Simulation summary

Q: What does transition-state theory on r2SCAN+rVV10 give for the reaction Ge-Se + H2 → Ge-H + H-Se of one molecule with one Ge-Se bond in GeSe in the amorphous state (attack at the Ge of one GeSe4 unit, 2.4 Å bond picked for low final-state energy, leaving Se shared by 2 Ge with a bridging angle of 94°) (remark: not checked against measurements; a learned potential made the glass; no tunnelling or back reaction)?
A: The log10 of the prefactor in s⁻¹ (including the zero-point term, 25 °C) is 13.0, the log10 of the rate constant in s⁻¹ (once the molecule is beside the bond, 400 °C) is 0.2, the log10 of the rate per bond in s⁻¹ (in equilibrium with the gas at 1 bar, 400 °C) is -6.2, the log10 of the prefactor in s⁻¹ (including the zero-point term, 400 °C) is 12.1, the log10 of the rate constant in s⁻¹ (once the molecule is beside the bond, 900 °C) is 5.0 and the log10 of the rate per bond in s⁻¹ (in equilibrium with the gas at 1 bar, 900 °C) is -0.5.

Task: estimate the PBEsol on HSE06 geometries result for the (La_Al–Ga_Al) defect complex in alpha-alumina (charge +1, spin 1/2, about C1 symmetry, nucleus: Al with 6 O at 1.85 to 1.98 Å, 1.87 Å from the atom with the most spin) (remark: the isotropic part lacks core polarization).
Answer: isotropic ²⁷Al hyperfine coupling a -9.87 MHz and axial ²⁷Al hyperfine coupling b (A∥ = a + 2b) 0.59 MHz

Task: estimate the r²SCAN result for a Ga atom (bonded to 5 O; 3.68 Å from the defect) at interstitial H (charge -1; as a hydroxyl; nearest metals Ga at 2.4 Å, Ga at 2.5 Å, Ga at 2.5 Å, In at 2.9 Å and Ga at 3.2 Å) in a-InGaO (In:Ga = 1:2) (remark: such values missed their lab check; a learned potential made the glass; metals trap two of the electrons, and in HSE06 such forms are almost never as stable as charge +1; the sign means little, as η is near 1).
Answer: quadrupole coupling C_Q of ⁷¹Ga -14.4 MHz and field-gradient asymmetry η 0.95

Q: What does r2SCAN ΔSCF on HSE06 geometries give for a Si atom (bonded to 1 H at 1.46 Å and 3 O at 1.60 to 1.64 Å; bonded to the added H; 1.8 Å into the amorphous SiO2 from the interface) at interstitial H (charge -1; 3.1 Å into the amorphous SiO2 from the interface) in a stack of (001)-oriented monoclinic HfO₂ on amorphous SiO₂ (remark: atoms' shifts narrowly missed their lab check; one small model of the interface; the frozen core made Si's shifts 12% too large in test molecules)?
A: The core-level Si 2p binding-energy shift (relative to the same atom without the defect) is -0.43 eV.

Q: What does r²SCAN give for an O vacancy holding one H in amorphous In-Ga-Mg oxide (In:Ga:Mg = 1:1:1) (remark: a learned potential made the glass; not checked against measurements; leaves out levels buried in the valence band; some of its traps are shallow in r2SCAN, and may ionise in a larger cell)?
A: The standard deviation over sites of the filled Kohn-Sham defect level (charge -1) is 0.22 eV.

Q: What does r2SCAN + T-matrix and Boltzmann transport give for the Sn_As defect in gallium arsenide (300 K, defect conc. 1E20/cm3, q = +1, 2 unpaired e⁻, relaxation-time approx., excl. free-carrier scattering) (remark: this method missed its lab check on dopants that give free carriers; the defect's scattering is probably a little low; leaves out scattering by the defect's spin or reorientation; rough, as its electronic state depends on the k-points; sensitive to a small gap between the defect's levels)?
A: The phonon frequency (below which 50% of the heat is carried) is 1.4 THz and the phonon mean free path (below which 50% of the heat is carried) is 190 nm.

Q: What does r2SCAN on r2SCAN+rVV10 geometries give for a C atom (bonded to 3 H and N; one of 8 alike) of intact adsorbed Sn(NMe2)4 on fluorinated monoclinic HfO2(-111), with 18.3 F per nm² (coverage 0.76 per nm²) (remark: the surface is metastable, as it has a lower form; a bond of the surface opens)?
A: The Bader charge of C (ground state) is 0.28 e, the Bader charge of C (with the core hole, counting its charge) is -0.80 e, the adsorbate's gain of Bader electrons with the core hole (which overstates the charge transfer) is 0.08 and the range of the initial-state C 1s shifts over the like atoms (highest less lowest) is 0.63 eV.

Q: What does r²SCAN give for monoclinic (P21/c) Hf0.5Zr0.5O2 with Ho on 6.25% of the cation sites and compensating vacancies on 1.56% of the O sites (stress-free, one quasi-random Hf15Zr15Ho2O63 cell) (remark: not checked against measurements)?
A: The energy relative to the polar Pca21 phase is -46.5 meV per formula unit.

Task: estimate the r2SCAN on HSE06 geometries result for B on Si's site next to Ga on Si's site in 4H-SiC [P63mc] (4H polytype, charge -1, spin 1/2, on the hexagonal site of Si and the hexagonal site of Si, about C1 symmetry, nucleus: C with 1 B at 1.82 Å and 3 Si at 1.88 to 1.89 Å, 2.72 Å from the atom with the most spin).
Answer: net spin on the atom (in its Voronoi cell) 0.112 electrons

Task: estimate the r2SCAN+rVV10 result for the reaction O-AlMe2* + glycol → O-AlMe(OCH2CH2OH)* + CH4 (co-reactant's ligand exchange; following O-H* + AlMe3 → O-AlMe2* + CH4; the grafted Al is bonded to one O and one OH of the surface) on α-cristobalite SiO₂(101) with a single-silanol surface concentration of 4.9 × 10¹⁴ cm⁻² (1.63 nm² surface cell) (remark: includes a rearrangement of the surface).
Answer: zero-point correction to the adsorption energy before reaction -0.01 eV

Q: What does TASK on r2SCAN+rVV10 geometries give for a wurtzite Al₀.₆₇Sc₀.₃₃N(0001) film sandwiched between two Pt(111) electrodes under short-circuit boundary conditions (8 cation monolayers, zigzag cation ordering, fcc Pt electrodes strained to the film's in-plane lattice, abrupt single-domain, electrode metal of the first plane at the top interface swapped for Nb, P pointing from the top interface toward the bottom one) (remark: the same calculation in HSE06 missed its lab check; an electrode reconstructed)?
A: The electron barrier (interface that the polarization points away from) is 1.13 eV, the electron barrier (interface that the polarization points toward) is 2.77 eV, the hole barrier (interface that the polarization points away from) is 2.92 eV and the hole barrier (interface that the polarization points toward) is 1.28 eV.

Task: estimate the GGA-PBEsol result for diffusion of La along the fcc Rh Σ5 (210)[001] symmetric tilt GB (remark: the same calculation in r2SCAN missed its lab check).
Answer: activation energy including any defect formation (along [001]) 3.45 eV and activation energy including any defect formation (along [1-20]) 4.26 eV

Task: estimate the RPBE on r2SCAN geometries result for vacancy-mediated Hf diffusion in Ni₂Al₃ [P3̄m1, trigonal] (substitutional on the Al site, paired with V_Al) (remark: not checked against measurements; an upper bound; activation energies built on it missed their lab check).
Answer: migration barrier (within the (001) plane) 1.13 eV, upper bound on the migration barrier (in all three dimensions) 1.43 eV and top of the highest hop in which the guest moves (above the lowest guest-vacancy pair) 0.52 eV

Task: estimate the PBEsol ΔSCF on HSE06 geometries result for an O atom (bonded to 2 Si at 1.59 to 1.72 Å with an angle of 149°; 2.3 Å from the defect's centre; 1.4 Å into the amorphous SiO2 from the Si/SiO2 interface at the channel's lower face) at interstitial H (charge -1; 2.5 Å into the amorphous SiO2 from the SiO2/Hf0.5Zr0.5O2 interface nearest the channel's lower face) in a stack of Hf0.5Zr0.5O2/SiO2 on Si(001) (remark: atoms' shifts narrowly missed their lab check; one small model of the interface; atoms move off their sites).
Answer: core-level O 1s binding-energy shift (relative to the mean line inside the amorphous SiO2 on the channel's upper face without the defect) -1.27 eV, initial-state part of the O 1s shift (relative to the mean line inside the amorphous SiO2 on the channel's upper face without the defect) -0.49 eV and final-state (screening) part of the O 1s shift (relative to the mean line inside the amorphous SiO2 on the channel's upper face without the defect) -0.78 eV

Task: estimate the r2SCAN ΔSCF on HSE06 geometries result for an Al atom (bonded to 4 O at 1.74 to 1.78 Å; 2.2 Å from the defect's centre; 0.1 Å into the amorphous InGa3Zn2O8 from the interface) at an O vacancy (charge 0; 0.2 Å into the amorphous InGa3Zn2O8 from the interface) in a stack of amorphous Al₂O₃/amorphous InGa₃Zn₂O₈ heterostructure (remark: atoms' shifts narrowly missed their lab check; one small model of the interface; the frozen core made Al's shifts 12% off in test molecules).
Answer: core-level Al 2p binding-energy shift (relative to the same atom without the defect) -0.09 eV

Task: estimate the transition-state theory on RPBE//r2SCAN+rVV10 result for the reaction CH3* + H* → CH4(g) (recombinative desorption) at the two atoms of the upper terrace's last dimer (Si-CH3 and Si-H) on otherwise bare Si(001)-2×1 surface with rebonded SB-type steps (surface cell area 4.73 nm²) (remark: r2SCAN+rVV10 missed its lab check on barriers; the steps were kept buckled, though a level form with spins is lower in some methods).
Answer: log10 of the rate constant of crossing the barrier in s⁻¹ (400 °C) -6.2, log10 of the rate constant of crossing the barrier in s⁻¹ (600 °C) -1.7, log10 of the rate constant of crossing the barrier in s⁻¹ (800 °C) 1.2 and log10 of the rate constant of crossing the barrier in s⁻¹ (1000 °C) 3.1

Task: estimate the rev-vdW-DF2 result for the reaction Ru(CH3)Cp(CO)2* → Ru(CH3)Cp(CO)* + CO* on Ru(0001) precovered with 7.5 NH per nm² (1.59 nm² surface supercell) (remark: this method missed its lab check on clean surfaces' barriers; the layer has a lower arrangement that the search missed).
Answer: activation barrier from the adsorbed reactant 0.21 eV, energy of the transition state relative to the gas-phase reactant -1.96 eV and energy of the transition state less that on the clean surface, both relative to the gas 0.68 eV

Task: estimate the r2SCAN+rVV10 result for a surface Ta atom (bonded to 10 Ta, and to Cl of the adsorbate; 0.1 Å above the adsorbate-free surface's top heavy atom; one of 9 alike) beside the adsorbed product of the step TaCl5 → TaCl4* + Cl* on bare (110)-oriented tantalum surface (surface coverage 0.81 nm⁻²) (remark: the product may have lower forms).
Answer: shortest bond length Ta-Ta 2.81 Å, longest bond length Ta-Ta 3.37 Å and bond length Ta-Cl (to the adsorbate) 2.73 Å

Q: What does rev-vdW-DF2 give for the reaction SiHCl3* → SiHCl2* + Cl* on Si-terminated NbSi2(10-12) precovered with 16.3 F per nm² (1.53 nm² cell) (remark: this method missed its lab check on clean surfaces' barriers; the layer has a lower arrangement that the search missed; the barrier may be too high, as the path starts above the reactants' lowest state; the surface itself rearranges; the layer rearranges into a higher form than its reference, and a lower one may exist; may include a further rebuilding of the surface)?
A: The energy of the transition state relative to the gas-phase reactant is 3.90 eV.

Task: estimate the r2SCAN+rVV10 result for the reaction Al-O + H2 → Al-H + H-O of one molecule with one Al-O bond in amorphous Al2SiO5 (at one 1.87 Å bond picked as typical, with the attacked Al bonded to 5 O, and the leaving O to 4 Al at angles of 84°, 123° and 138° to the bond) (remark: this method missed its lab check on reaction energies; a learned potential made the glass; other bonds change too; the search is unsure in glasses with a metal).
Answer: free energy of reaction (each gas at 1 bar, 25 °C) 2.81 eV, free energy of reaction (each gas at 1 bar, 400 °C) 3.32 eV and free energy of reaction (each gas at 1 bar, 900 °C) 4.02 eV

Task: estimate the r2SCAN-D4/SMD//B3LYP-D4 result for Si–H bond cleavage in the silicon cluster model Si(SiH₃)₃-H by OH⁻ in aqueous solution (associative pathway, 2 additional explicit waters, etchant concentration 1 mol/L) (remark: this method missed its lab check; the change with temperature is unreliable).
Answer: log10 of the Eyring rate per bond in s⁻¹ (80 °C, 1 mol/L of etchant) 2.7

Q: What does r2SCAN ΔSCF give for the (Y_Ca–O_F) defect complex in cubic calcium fluoride (charge 0, atom: Ca with 1 O at 2.30 Å and 7 F at 2.36 to 2.43 Å, 2.3 Å from the defect) (remark: such values missed their lab check, which had only other elements)?
A: The core-level Ca 2p binding-energy shift (relative to the perfect crystal) is -0.62 eV, the initial-state part of the Ca 2p shift (relative to the perfect crystal) is -0.36 eV and the final-state (screening) part of the Ca 2p shift (relative to the perfect crystal) is -0.26 eV.

Task: estimate the HSE06 on r2SCAN geometries result for an O atom (bonded to 3 In; 3.39 Å from the defect) at interstitial H (charge -1; as H on metal; nearest metals In at 1.7 Å, In at 2.2 Å, In at 2.6 Å, In at 2.8 Å and In at 2.9 Å) in In₂O₃ in the amorphous state (remark: such values missed their lab check; a learned potential made the glass; usually not the lowest form at this charge).
Answer: quadrupole coupling C_Q of ¹⁷O 6.89 MHz

Task: estimate the r2SCAN-D4//ωB97X-D3(BJ) result for the gas-phase dissociative electron attachment e⁻ + Sc(OH)(OiPr)2 → Sc(OH)(OiPr)⁻ + OiPr (remark: not checked against measurements).
Answer: thermochemical threshold energy at 0 K 4.30 eV